First-principles data

| formula | space group | theory | result |
|---|---|---|---|
| PtNbS2Se2 | P3m1 | r2SCAN+D3(BJ)-ATM | average DOS within approximately ±0.2 eV of the Fermi level 0.601 states/eV per atom |
| Ag3Cu3Sn2 | R-3m | PBE | E_f 0.08 eV atom⁻¹ |
| Sn2CGe | P3m1 | LDA | average DOS within approximately ±0.2 eV of the Fermi level 0.197 states/eV per atom |
| Cd2HgSe3 | I-4m2 | HSE06 | calculated band gap 0.94 eV |